1. a regular Si-Ge bond near the interface of SiO2 on Ge(001), 0.2 Å into the amorphous SiO2 from interface 2, total charge 0, reaction: Si-Ge + HF → Si-F + H-Ge: HSE06 (remark: one path at one site in one model; an end point may not be fully relaxed; more than one step, with one saddle converged; the path dips below its start; not checked against measurements) forward reaction barrier 1.51 eV
2. •Ge≡Ge3 defect near the GeO$_2$/Ge(001) interface, 1.5 Å into the Ge from interface 2, total charge 0, reaction: Ge• + H2O → Ge-OH + H: HSE06 (remark: one path at one site in one model; more than one step, with one saddle converged; not checked against measurements) forward reaction barrier 1.70 eV
3. Si dangling bond with back-bonds to two Si and one Ge near the interface between SiO$_2$ and Si$_{0.75}$Ge$_{0.25}$(110) pseudomorphic to Si, 0.8 Å into the Si0.75Ge0.25 from interface 2, total charge 0, reaction: Si-H → bare Si + H in a nearby bond: HSE06 (remark: one path at one site in one model; more than one step, with one saddle converged; this method missed its lab check) forward reaction barrier 2.71 eV
4. a Ge dangling bond (backed by two Ge and one Si) near the interface of SiO2 on relaxed Si0.25Ge0.75(001), 0.5 Å into the Si0.25Ge0.75 from interface 2, total charge 0, reaction: Ge-H + H2O → Ge-OH + H2: HSE06 (remark: one path at one site in one model; not checked against measurements) forward reaction barrier 1.99 eV
5. V_O near the m-HfO$_2$(001)/a-SiO$_2$ interface, 6.0 Å into the amorphous SiO2 from interface 1, total charge 0, reaction: Si-Si + HF → Si-F + H-Si: r2SCAN (remark: one path at one site in one model; not checked against measurements) forward reaction barrier 1.73 eV, reverse barrier 2.85 eV, energy of reaction (final minus initial state) -1.12 eV
6. O vacancy near the interface of SiO$_2$ on the polar faces of 4H-SiC, 3.1 Å into the amorphous SiO2 from interface 1, the Si face, (0001), of 4H-SiC against SiO2, total charge 0, reaction: Si-Si + NH3 → Si-NH2 + H-Si: HSE06 (remark: one path at one site in one model; the bonds that change differ from those named; an end point may not be fully relaxed; the reactants have a lower arrangement; not checked against measurements) forward reaction barrier 1.10 eV
7. undercoordinated As with two Ga neighbours and one As neighbour near the Al$_2$O$_3$/GaAs(001) interface with an As-terminated GaAs, 1.2 Å into the GaAs from interface 1, the upper As-terminated (001) face of GaAs against Al2O3, total charge 0, reaction: As-H → bare As + H in a nearby bond: RPBE (remark: one path at one site in one model; not checked against measurements) forward reaction barrier 0.96 eV
8. a Si dangling bond (backed by two O and one Si) near the interface of SiO2 on Si(111), 1.4 Å into the amorphous SiO2 from interface 1, total charge +1, reaction: Si-H + H in a bond of the channel → bare Si + H2: HSE06 (remark: one path at one site in one model; the reactants have a lower arrangement; this method missed its lab check) forward reaction barrier 1.25 eV, energy of reaction (final minus initial state) 0.16 eV
9. O vacancy near the interface of a SiO$_2$ layer on the polar faces of GaN, 1.2 Å into the amorphous SiO2 from interface 1, the Ga face, (0001), of GaN against SiO2, total charge 0, reaction: the O vacancy + H2 → 2 H on its cations: r2SCAN+rVV10 (remark: one path at one site in one model; more than one step, with one saddle converged; not checked against measurements) forward reaction barrier 1.62 eV, reverse barrier 2.46 eV
10. V_O centre in the near-interface region of Al$_2$O$_3$ on cation-terminated In$_{0.5}$Ga$_{0.5}$As(001), 1.0 Å into the amorphous Al2O3 from interface 1, the upper cation-terminated (001) face of In0.5Ga0.5As against Al2O3, total charge 0, reaction: the O vacancy + H2 → 2 H on its cations: r2SCAN (remark: one path at one site in one model; not checked against measurements) forward reaction barrier 0.30 eV, reverse barrier 1.70 eV, energy of reaction (final minus initial state) -1.40 eV